1. rhombohedral ZrWC₂ (No. 166): PBEsol density of states within about 0.2 eV of the Fermi energy 0.285 states/eV per atom, average Fermi velocity 5.994 10⁵ m/s
2. orthorhombic Ge₃C₂ (No. 44), at p = 8 GPa: GFN1-xTB (tight binding) density of states within about 0.2 eV of the Fermi energy 0.120 states/eV per atom
3. L10 FeNi (P4/mmm): MS2 density of states within about 0.2 eV of the Fermi energy 0.641 states/eV per atom, average Fermi velocity 4.916 10⁵ m/s, spin polarization near the Fermi level -49.49 %, largest single-site spin moment (m_max) 2.787 μ_B [measured: Fe0.5Ni0.5 (alloy, Fm-3m): ordered moment 2.6 μB (for Fe, neutron diffraction and magnetometry)]
4. tetragonal TiCoPtAl (No. 99), at the lattice parameters of TiCoNiAl: PBE density of states within about 0.2 eV of the Fermi energy 1.049 states/eV per atom, average Fermi velocity 2.759 10⁵ m/s
5. gamma2′-AuCd: PBEsol density of states within about 0.2 eV of the Fermi energy 0.302 states/eV per atom, average Fermi velocity 11.54 10⁵ m/s
6. LiNbBr3 (P63/mmc): r2SCAN (remark: doubtful) density of states within about 0.2 eV of the Fermi energy 0.407 states/eV per atom
7. InB3N3Sb (Pmm2), at 6 GPa: PBE+D3(BJ) (remark: doubtful) density of states within about 0.2 eV of the Fermi energy 0.240 states/eV per atom
8. RuSi2 (Fm-3m): r2SCAN density of states within about 0.2 eV of the Fermi energy 0.731 states/eV per atom
9. cubic NbCo₂ (No. 227): RPBE density of states within about 0.2 eV of the Fermi energy 1.551 states/eV per atom
10. cubic BaWO₃ (No. 221): LDA (VWN) density of states within about 0.2 eV of the Fermi energy 0.340 states/eV per atom
11. orthorhombic ordered PtGe₀.₅Si₀.₅ (No. 26), -0.75% biaxial strain parallel to (001): PBE density of states within about 0.2 eV of the Fermi energy 0.251 states/eV per atom, E_strained − E_unstrained 1.419 meV atom⁻¹, average in-plane stress (tensile positive) -1.683 GPa
12. CoPdSi2 (P21), +0.8% biaxial strain in the (001) plane: PBE density of states within about 0.2 eV of the Fermi energy 0.443 states/eV per atom, E_strained − E_unstrained 0.966 meV atom⁻¹, average in-plane stress (tensile positive) 1.508 GPa